amorphous Ga-Zn oxide (Ga:Zn = 1:1), O atom (bonded to 2 Ga and 1 Zn; to 2 Ga and 2 Zn without the defect; 3.60 Å from the defect) at interstitial H (charge +1; as a hydroxyl; nearest metals Zn at 2.4 Å, Zn at 2.4 Å, Zn at 2.6 Å, Ga at 2.7 Å and Zn at 2.7 Å) / r2SCAN (remark: such values missed their lab check; a learned potential made the glass; includes a lasting rearrangement of the glass) / ¹⁷O QCC (C_Q) 4.36 MHz / electric field gradient asymmetry parameter 0.86
amorphous InGaZnO_x (In/Ga/Zn molar ratio 2/1/3), O atom (bonded to 3 In and 1 Zn at 2.10 to 2.26 Å), defect-free, melt-quenched sample 5 / r2SCAN (remark: such values missed their lab check; a learned potential made the glass) / ¹⁷O QCC (C_Q) 2.62 MHz / electric field gradient asymmetry parameter 0.34
amorphous In-Ga oxide (In:Ga = 2:1), O atom (bonded to 3 In; 2.79 Å from the defect) at an O vacancy holding one H (charge -1; as H on metal; the missing O was bonded to 2 In and 1 Ga; nearest metals Ga at 1.9 Å, In at 2.2 Å, In at 2.3 Å, In at 3.0 Å and In at 3.6 Å) / r2SCAN (remark: such values missed their lab check; a learned potential made the glass; it may ionize in a larger cell; metals trap two of the electrons, and in HSE06 such forms are almost never as stable as charge +1; includes a lasting rearrangement of the glass) / ¹⁷O QCC (C_Q) 5.46 MHz / electric field gradient asymmetry parameter 0.20
a-In-Zn-O (cation ratio In:Zn = 2:1), O atom (bonded to 4 In at 2.08 to 2.33 Å), defect-free, melt-quenched sample 4 / r2SCAN (remark: such values missed their lab check; a learned potential made the glass) / ¹⁷O QCC (C_Q) 1.82 MHz / electric field gradient asymmetry parameter 0.64